DFT results

TiTaCo2Si2 (Amm2) by DFT-r2SCAN → longest distance from Co to its first shell of neighbours 2.925 Å
NbCoMo<sub>4</sub> (Cmm2, no. 35), (001) in-plane biaxial strain of +0.8% by DFT-r2SCAN → longest distance from Co to its first shell of neighbours 2.874 Å, strain normal to the (001) plane -0.756 %
Ca3CoC4 (C2/m), -1% biaxial strain in the (100) plane by DFT-r2SCAN → longest distance from Co to its first shell of neighbours 1.799 Å, strain normal to the (100) plane 1.063 %
CoTeI (Pmmn, no. 59) by r2SCAN+rVV10 → longest distance from Co to its first shell of neighbours 2.590 Å
Zr<sub>2</sub>CoSi<sub>2</sub> (C2/m, no. 12), +0.8% uniaxial deformation along [010] by DFT-r2SCAN → longest distance from Co to its first shell of neighbours 2.400 Å, mean transverse strain -0.241 %